First-principles data

Calculations on NbVO4 [Cmmm] (+1.5% biaxial strain in the (001) plane) with PBEsol (remark: not the ground state) yield a volume of 10.9 A^3/atom.

With r²SCAN, we obtain for Tl2MnO3 [Pnma] a magnetization M of 0.50 μ_B/atom.

Calculations on RbBiO₂ [R3̄m, #166] with PBE+D3(BJ) yield a volume of 19.0 A^3/atom.

Calculations on CeB₃C₃ [R3m, #160] (biaxial ε∥ = -1.5%, (0001) plane) with CHGNet 0.3.0 (machine-learned potential) (remark: doubtful: it relaxed to a cell whose proportions differ from the given one's by over 8%) yield a total energy per atom referenced to zero strain of 1.210 meV atom⁻¹ and a mean in-plane normal stress in the tension-positive convention of -1.344 GPa.

Calculations on NiTiCl₆ [R3, #146] (biaxial ε∥ = +1.5%, (0001) plane) with revPBE yield a maximum atom-resolved spin moment of 1.431 μ_B.

With MS2, we obtain for LuSbO3 [R-3] an average electron effective mass of 0.64 m_e.

With PBE, we obtain for HgZn₂Sn₃P₆ [P4̄m2, #115] (biaxial ε∥ = -3%, (001) plane) a total energy per atom referenced to zero strain of 13.59 meV atom⁻¹ and a mean in-plane normal stress in the tension-positive convention of -3.093 GPa.

With PBE, we obtain for YHf₂Ta [Pmm2, #25] a D(E) averaged from about 0.2 eV below to about 0.2 eV above EF of 0.974 states/eV per atom and a mean Fermi velocity ⟨vF⟩ of 2.736 10⁵ m/s.